{"compound": "Cs4Mg3CoF12", "space_group": "R-3m", "method": "r2SCAN", "net spin moment [μB per atom]": 0.15}
{"compound": "CoPd2Fe", "space_group": "P4/mmm", "method": "LDA", "net spin moment [μB per atom]": 1.36}
{"compound": "SbVNbO6", "space_group": "P-1", "method": "r2SCAN", "net spin moment [μB per atom]": 0.11}
{"compound": "NbCoCu", "space_group": "Imma", "system": "under biaxial strain of +1.6% in the (001) plane", "method": "LDA", "net spin moment [μB per atom]": 0.00}
{"compound": "SbFeO2F2", "space_group": "C2/c", "system": "pressure: 6 GPa", "method": "LDA", "net spin moment [μB per atom]": 0.00}
{"compound": "Mn2AuAl", "space_group": "Pmmm", "system": "under biaxial strain of +0.75% in the (001) plane", "method": "PBEsol", "net spin moment [μB per atom]": 1.51}
{"compound": "MnGa4", "space_group": "Im-3m", "system": "under biaxial strain of -1.2% in the (001) plane", "method": "PBE", "net spin moment [μB per atom]": 0.00}
{"compound": "Fe3CoNi2", "space_group": "C2/m", "system": "+2% [001] uniaxial strain, lateral dimensions fixed", "method": "PBE", "net spin moment [μB per atom]": 1.77}
{"compound": "Mo6CoIr", "space_group": "Pm-3", "system": "+1.5% biaxial strain in the (111) plane", "method": "r2SCAN", "net spin moment [μB per atom]": 0.37}
{"compound": "vanadium dioxide", "space_group": "Pmc21", "method": "PBE", "remark": "not the ground state", "net spin moment [μB per atom]": 0.00}
{"compound": "FeMo2", "space_group": "P-3m1", "system": "P-3m1-ordered, unlike-pair fraction 50%", "method": "PBEsol", "net spin moment [μB per atom]": 0.82}
{"compound": "LuMnPb4", "space_group": "P2/m", "method": "PBE", "net spin moment [μB per atom]": 0.00}
{"compound": "Ce2NAs", "space_group": "P3m1", "method": "r2SCAN", "net spin moment [μB per atom]": 0.50}
{"compound": "Ag3CuCo2Sn2", "space_group": "Amm2", "method": "PBEsol", "net spin moment [μB per atom]": 0.30}
{"compound": "VSi3", "space_group": "Pm-3n", "system": "on the lattice of VGe3", "method": "PBEsol", "net spin moment [μB per atom]": 0.35}
{"compound": "PtFe2", "space_group": "C2/m", "method": "LDA", "net spin moment [μB per atom]": 1.90}
{"compound": "MgOsO3", "space_group": "R-3", "method": "r2SCAN", "net spin moment [μB per atom]": 0.20}
{"compound": "Ba2RuNbO6", "space_group": "P4/mmm", "system": "pressure: 1.5 GPa", "method": "SCAN", "net spin moment [μB per atom]": 0.01}
{"compound": "CuMnO2", "space_group": "P-1", "system": "under biaxial strain of +1.2% in the (100) plane", "method": "vdW-DF-cx", "net spin moment [μB per atom]": 0.00}
{"compound": "vanadyl molybdate", "system": "two-dimensional (2D) nanosheet", "method": "r2SCAN", "remark": "doubtful", "net spin moment [μB per atom]": 0.14}
{"compound": "FeScO2Cl2", "system": "two-dimensional (2D) nanosheet", "method": "PBE", "remark": "not the ground state", "net spin moment [μB per atom]": 0.83}
{"compound": "ZrTi2TaVN5", "space_group": "Imm2", "system": "-4.5% uniaxial strain along [001], other dimensions held", "method": "PBE", "net spin moment [μB per atom]": 0.11}
{"compound": "Co3Ni2Cu", "space_group": "P-3m1", "method": "rev-vdW-DF2", "net spin moment [μB per atom]": 0.98}
{"compound": "BaLaCr2O6", "space_group": "Pmn21", "method": "PBE+U", "net spin moment [μB per atom]": 0.00}